| Crystal | Case | Method | Remark | out-of-plane polarization of the mid-film structure, evaluated at zero field [μC/cm2] | Strain normal to the interface at the film's mid-thickness, taking bulk with the same in-plane lattice as zero [%] |
|---|---|---|---|---|---|
| tetragonal P4mm PbZr0.5Ti0.5O3(001) slab between two TiN(001) contacts held at the same potential | 16 cation planes thick, ending in (Zr,Ti)O2 below and PbO above, ordered alloy, rock-salt TiN strained to fit the film, abrupt single-domain model, polarized toward the top interface | r2SCAN+rVV10 | not checked against measurements; the electrode is strained by up to 5.5% | 85.2 | 0.1 |